Calculated properties

Calculations on Ta_Hf defect near the interface between amorphous HfO₂ and the amorphous SiO₂ beneath it (interface 2, depth 0.1 Å into a-HfO₂, 7 oxygen neighbors) with HISS (remark: one site in one model; a metastable level in HSE06; includes a wider rearrangement of the stack; not converged with the cell's size; the same calculation in HSE06 missed its lab check) yield a -2/-3 CTL referenced to the VBM of amorphous HfO₂ of 5.22 eV.